DFT results

Compound & Symmetry & Case & Method & Workfunction [eV] \\
\hline
(10-10)-oriented Co3Ru surface & P-3m1, #164 & 4.4 Å thick layer & DFT-HSE06 & 4.61 \\
(11-20)-oriented Ti2CSb surface & R-3m, #166 & 9.6 Å thick layer & rev-vdW-DF2 & 4.06 \\